Simulation summary

| Formula | Space group | experimental value | Method | Formation energy [eV per atom] |
|---|---|---|---|---|
| CeCl2F6 | C2/m | - | r2SCAN+rVV10 | -2.35 |
| ScVB4 | P6/mmm | - | DFT (r2SCAN) | -0.86 |
| W7Hg3P2S12 | P-6 | - | hybrid DFT (HSE06) | -0.70 |
| Pb3CuZr5 | P6_3/mcm | - | DFT (r2SCAN) | -0.39 |
| CaLiCl3 | C2/c | - | DFT (r2SCAN) | -2.45 |
| BCT-ZnO | - | ZnO (zincite, P63mc): formation enthalpy = -348.3 kJ/mol (298 K) | DFT (r2SCAN) | -1.60 |
| InHgMg2 | P4/mmm | - | DFT (r2SCAN) | -0.16 |
| SnAgY | P6_3mc | - | DFT (r2SCAN) | -0.67 |